Computed values

[PET-MAD-S 1.6 (machine-learned potential)] Mg2AgInSe4 (I-42m): cell volume per atom = 27.1 Å3/atom
[r2SCAN meta-GGA] trinickel carbide (P6_322, no. 182), C_Ni⁰ defect, 24 atoms per supercell: D(E) averaged from about 0.4 eV below to about 0.4 eV above EF = 0.643 states/eV per atom
[HSE06 hybrid DFT] SnGeSi4 (I-4m2), neutral Ge-on-Si antisite (next to 2 Ge and 2 Si), 30-atom cell: calculated max. energy gap near EF = 0.810 eV, calculated ε(lowest unoccupied) − ε(highest occupied) = 0.810 eV
[r2SCAN meta-GGA] Sr2Cu (I4/mmm), (100) surface, 9.5 Å film: average distance from each atom to its closest neighbor = 3.170 Å, extent of the slab's atomic coordinates along the surface normal = 7.661 Å, shortest nearest-neighbor distance = 3.068 Å
[HSE06 hybrid DFT] La5ScZn4, film, in (110) orientation,, thickness ≈ 8 Å, Cd substituted for the outermost Zn: calculated energy gap = 0.00 eV
[rVV10] Hf2Zr3Se7Te3 (P1, no. 1), As_Se defect (site 4 of 7), on 1 of 14 sublattice sites: energy of substitution = 1.54 eV
[r2SCAN meta-GGA] Cu4AlGa3Se2Te6 (P1, no. 1): average distance between Al and its 4 nearest neighbours = 2.596 Å
[DFT (PBEsol)] ScPd9Ag2 (P4/mmm, no. 123), Cd_Ag defect, on 1 of 8 sublattice sites: energy of substitution = -0.94 eV
[r2SCAN meta-GGA] Zr4N4TeSe (C2/m, no. 12): average distance between Se and its 12 nearest neighbours = 3.153 Å, average distance between Te and its 12 nearest neighbours = 3.167 Å
[MACE-MPA-0 (machine-learned potential)] Rh2Co8Pt (C2/m): cell volume per atom = 12.2 Å3/atom
[r2SCAN meta-GGA] BaLaPd2As2 (P-3m1, no. 164), O_i⁰ defect, 24 atoms per supercell: maximum host-atom displacement Δr_max = 0.263 Å
[r2SCAN+D4] Li2Ba2SbBi (P-6m2) (remark: doubtful: it includes the strain energy of another functional's geometry): formation energy = -1.07 eV per atom